Calculated properties

formula	space group	theory	bulk elastic modulus [GPa]
Cr2MoO6	Pbcn	r2SCAN meta-GGA	186
Fe3Si4O12	P-1, No. 2	r2SCAN+U+rVV10	75
Mn7SiO12	I41/acd, No. 142	r2SCAN+U	183
NbMn3Ni5 intermetallic	R3, No. 146	r2SCAN meta-GGA	163
boron monoxide (BO)	Pnnm, No. 58	r2SCAN+rVV10	60
iron cobalt iridium boride FeCo8Ir3B4	Pm, No. 6	r2SCAN meta-GGA	258
Sc2Fe3Co intermetallic	P4332, No. 212	r2SCAN meta-GGA	127
Ti7Mn8Sn5 intermetallic	P4/m, No. 83	r2SCAN meta-GGA	75
ScHfFe6 intermetallic	P-6m2, No. 187	r2SCAN meta-GGA	143
gadolinium nickel antimonide Gd7Ni4Sb7	R3, No. 146	r2SCAN meta-GGA	79
cesium nickel oxide Cs2NiO3	Cmcm, No. 63	r2SCAN meta-GGA	31
Ni5Pt2	C2/m	r2SCAN meta-GGA	225